With DD-RSH-CAM, we obtain for Ti on Sr's site in SrTiO3 (R-3c) (remark: further charges may be stable; By its imaginary polar vibration the perfect crystal would distort at 0 K, and these numbers are for the undistorted form) an Ec − ε(2+/1+) of 1.49 eV.